DFT results

Y2Co2Al (space group #71) | r2SCAN+rVV10 (remark: the magnetic order is undecided) | total magnetic moment per atom: 0.00 μB/atom
Y2Sc3Pd4Si6 (141) surface (space group #71) | DFT-r2SCAN | surface energy γ: 1.56 J m-2
MgPd2Sn2 (102) surface (space group #59) | DFT-r2SCAN | vacuum work function: 4.07 eV
Zn3Ti2O7 (space group Cmc21) | DFT-r2SCAN | total magnetic moment per atom: 0.00 μB/atom